r2SCAN meta-GGA gives Ag₁₃Au₃ intermetallic (Amm2) a net magnetization of 0.00 μB/atom. r2SCAN meta-GGA predicts that PdCu7 (Fm-3m) has a density of 9.57 g/cm³, a decomposition energy (negative if stable) of 6 meV per atom, a cohesive energy of the solid of 3.97 eV per atom and a density of states at the Fermi energy of 0.26 per eV per atom.